First-principles data

| formula | space group | method | lowest optical phonon at the zone centre (negative if imaginary) [cm⁻¹] |
|---|---|---|---|
| V6B3C | Amm2 | MACE-MPA-0 (machine-learned potential) | 130.6 |